Simulation summary

- Mo vacancy near the interface of h-BN on monolayer MoS2, 3.1 Å into monolayer MoS2 from interface 2, site bonded to 6 S: HSE06+D3(BJ) (remark: one site in one model; the carrier is trapped on other atoms nearby; not converged with the cell's size; a broken-symmetry spin state; this method missed its lab check) effective Hubbard correlation energy U of the defect at charge +1 0.42 eV, effective Hubbard correlation energy U of the defect at charge 0 0.84 eV, effective Hubbard correlation energy U of the defect at charge -1 0.73 eV, effective Hubbard correlation energy U of the defect at charge -2 0.85 eV
- an interstitial O2 molecule in amorphous In-Zn oxide (In:Zn = 1:2), mean over sites beside voids: DD-PBE0 (remark: a learned potential made the glass; not checked against measurements, and a related check on crystals missed) effective U of the defect 0.41 eV
- interstitial O2 molecule in 1:3:6 amorphous In-Ga-Zn oxide (ratio In:Ga:Zn), at a site next to a void, relaxing in charge state 0 to triplet O2 with one O–Zn bond of 2.32 Å and the other O not bonded to any metal: HSE06 (relaxed in HSE06) (remark: a learned potential made the glass; not checked against measurements, and a related check on crystals missed; one site in one model; includes a lasting rearrangement of the glass) effective U of the defect 0.45 eV
- Si substituting for C close to the interface between SiO2 and 4H-SiC(11-20), 4H-SiC side of interface 2, depth 2.0 Å, site with 4 Si neighbors: r²SCAN (remark: one site in one model; includes a wider rearrangement of the stack; not converged with the cell's size; its depth differs with its charge; the same calculation in HSE06 missed its lab check) effective Hubbard correlation energy U of the defect at charge +1 -0.78 eV
- interstitial hydrogen near the interface between amorphous Al2O3 and the underlying amorphous SiO2, within amorphous SiO2, 0.3 Å off interface 2, attached to 1 O in charge state q = +1, to 1 Al in charge state q = -1: HISS (remark: one site in one model; the H stays a proton, with its electrons on the stack's own atoms; the same calculation in HSE06 missed its lab check) effective Hubbard correlation energy U of the defect at charge 0 -2.74 eV
- self-trapped holes (a peroxide at charge +2) in amorphous In-Ga oxide (In:Ga = 1:1), on atoms within a few Å of an O site at the top of the valence band, originally bonded to Ga at 1.85 Å, In at 2.02 Å, In at 2.22 Å: DD-PBE0 (remark: a learned potential made the glass; not checked against measurements, and a related check on crystals missed; a single hole may be bound too weakly; one site in one model) effective U of the defect -1.31 eV
- an N vacancy near the interface of Si3N4 on Si(111), 4.2 Å into the amorphous Si3N4 from interface 2, at a site bonded to 3 Si: r²SCAN (remark: one site in one model; includes a wider rearrangement of the stack; not converged with the cell's size; the same calculation in HSE06 missed its lab check) effective Hubbard correlation energy U of the defect at charge 0 0.99 eV
- interstitial molecular O2 in amorphous InGaZnO4 quenched at 3 K/ps, adjacent to a void, where the charge 0 state is a triplet O2 molecule with no metal bound to either O: r²SCAN (remark: a learned potential made the glass; not checked against measurements, and a related check on crystals missed; one site in one model) effective U of the defect 0.34 eV